DFT results

Within LAK on r²SCAN geometries, a Zn atom (bonded to 4 O; 3.98 Å from the defect) at interstitial H (charge -1; as a hydroxyl; nearest metals Ga at 2.4 Å, Ga at 2.5 Å, Zn at 2.5 Å, Ga at 2.8 Å and In at 2.8 Å) in amorphous InGaZnO4 (cooled at 3 K/ps) (remark: such values missed their lab check; a learned potential made the glass; the structure isn't a minimum in HSE06; metals trap two of the electrons, and in HSE06 such forms are almost never as stable as charge +1; includes a lasting rearrangement of the glass) is found to have a nuclear quadrupole coupling constant C_Q of ⁶⁷Zn of -27.1 MHz.